{"formula": "BaO2 (barium peroxide)", "sg": "Cmce, No. 64", "case": "point defect V_Ba^{×} (site 2 of 2), 24-atom simulation cell", "xc": "PBEsol", "net μ_spin per cell [Bohr magnetons]": 2, "maximum local spin moment [Bohr magnetons]": 0.144}
{"formula": "Mg2TiO4", "sg": "P4122", "case": "Fe substituting for Ti, 1 in 4", "xc": "HLE16", "net μ_spin per cell [Bohr magnetons]": 4, "maximum local spin moment [Bohr magnetons]": 3.584}
{"formula": "AlSb", "sg": "F-43m", "case": "V substituting for Al, 1 in 16", "xc": "PBEsol", "net μ_spin per cell [Bohr magnetons]": 2.001, "maximum local spin moment [Bohr magnetons]": 1.966}
{"formula": "SiO2 (silica)", "sg": "Ibam, No. 72", "case": "point defect Fe_Si (site 2 of 2), 1-in-12 replacement", "xc": "r2SCAN", "net μ_spin per cell [Bohr magnetons]": 4, "maximum local spin moment [Bohr magnetons]": 3.132}
{"formula": "ordered Cs0.75Rb0.25Br", "sg": "I4/mmm, No. 139", "case": "point defect Br_i^{×}, 32-atom simulation cell", "xc": "r2SCAN", "net μ_spin per cell [Bohr magnetons]": 1, "maximum local spin moment [Bohr magnetons]": 0.469}
{"formula": "HfGeSiN4", "sg": "Cm, No. 8", "case": "point defect V_Si^{×} (4-fold site), 28-atom simulation cell", "xc": "AM05", "remark": "doubtful: the moment doesn't fit the electron count, so bands are partly filled on this k-mesh", "net μ_spin per cell [Bohr magnetons]": 3.161, "maximum local spin moment [Bohr magnetons]": 0.433}
{"formula": "Mo6CaTe6", "sg": "P-6, No. 174", "case": "point defect Te_i^{×}, 26-atom simulation cell", "xc": "AM05", "remark": "doubtful: the moment doesn't fit the electron count, so bands are partly filled on this k-mesh", "net μ_spin per cell [Bohr magnetons]": 0.992, "maximum local spin moment [Bohr magnetons]": 0.261}
{"formula": "V3Ba2O9", "sg": "P21, No. 4", "case": "point defect Hf_V (site 3 of 3), 1-in-6 replacement", "xc": "r2SCAN", "net μ_spin per cell [Bohr magnetons]": 1}
{"formula": "Co3MnSe4", "sg": "P-43m, No. 215", "case": "point defect Fe_Mn, 1-in-4 replacement", "xc": "PBEsol", "remark": "doubtful", "net μ_spin per cell [Bohr magnetons]": 5.879}
{"formula": "NiPtF2", "sg": "R-3m, No. 166", "case": "point defect F_i^{×}, 36-atom simulation cell", "xc": "HSE06", "net μ_spin per cell [Bohr magnetons]": 21, "maximum local spin moment [Bohr magnetons]": 1.758}
{"formula": "BaSr2AlO4F", "sg": "I4/mcm", "case": "Ge substituting for Al, 1 in 4", "xc": "PBEsol", "net μ_spin per cell [Bohr magnetons]": 0.999, "maximum local spin moment [Bohr magnetons]": 0.145}
{"formula": "Ag2ZnSnS4", "sg": "I-42m", "case": "Fe substituting for Sn, 1 in 4", "xc": "SOGGA", "net μ_spin per cell [Bohr magnetons]": 3.999, "maximum local spin moment [Bohr magnetons]": 3.268}